Computed values

* Pd2GaAl8 [C2/m]: r2SCAN elastic constant (C46) -0.8 GPa
* rhombohedral Cs$_{3}$VBr$_{6}$ [R$\bar{3}$c]: r²SCAN+U+rVV10 elastic constant (C11) 27.6 GPa, elastic constant (C12) 11.2 GPa, elastic constant (C13) 9.3 GPa, elastic constant (C33) 8.9 GPa, elastic constant (C44) 5.1 GPa, elastic constant (C14) -1.8 GPa
* monoclinic MgPTe$_{3}$ [C2/m]: r²SCAN+rVV10 elastic constant (C11) 69.0 GPa, elastic constant (C12) 18.4 GPa, elastic constant (C13) 6.4 GPa, elastic constant (C22) 69.2 GPa, elastic constant (C23) 6.9 GPa, elastic constant (C33) 28.9 GPa
* TlCr3S5 [C2/m]: r2SCAN elastic constant (C44) 45.0 GPa, elastic constant (C55) 33.2 GPa, elastic constant (C66) 27.9 GPa, elastic constant (C15) -4.0 GPa, elastic constant (C25) 4.1 GPa, elastic constant (C35) -1.7 GPa
* monoclinic Sc$_{6}$P$_{5}$S [C2/m]: r2SCAN elastic constant (C46) 16.6 GPa
* tetragonal Mn$_{2}$FeZnN [P4/mmm]: r2SCAN elastic constant (C11) 246 GPa, elastic constant (C12) 64.9 GPa, elastic constant (C13) 95.2 GPa, elastic constant (C33) 315 GPa, elastic constant (C44) 76.2 GPa, elastic constant (C66) 66.6 GPa
* orthorhombic LaMg$_{2}$VN$_{4}$ [Pmn2$_{1}$]: r2SCAN elastic constant (C44) 40.1 GPa, elastic constant (C55) 60.5 GPa, elastic constant (C66) 56.1 GPa
* triclinic SrIn$_{2}$CrF$_{8}$ [P$\bar{1}$]: r²SCAN+U elastic constant (C44) 31.6 GPa, elastic constant (C55) 19.3 GPa, elastic constant (C66) 37.6 GPa, elastic constant (C14) 0.3 GPa, elastic constant (C15) -1.2 GPa, elastic constant (C16) 5.4 GPa
* orthorhombic Y$_{3}$WB$_{7}$ [Cmcm]: r2SCAN elastic constant (C44) 168 GPa, elastic constant (C55) 192 GPa, elastic constant (C66) 164 GPa
* monoclinic Nb$_{2}$Te$_{2}$Se [C2/m]: r2SCAN elastic constant (C11) 67.8 GPa, elastic constant (C12) 40.6 GPa, elastic constant (C13) 26.3 GPa, elastic constant (C22) 143 GPa, elastic constant (C23) 45.3 GPa, elastic constant (C33) 125 GPa
* orthorhombic YOF [Pnma]: r2SCAN elastic constant (C44) 100 GPa, elastic constant (C55) 54.0 GPa, elastic constant (C66) 48.0 GPa
* monoclinic AgAuSe$_{4}$ [P2/c]: r2SCAN elastic constant (C46) -5.3 GPa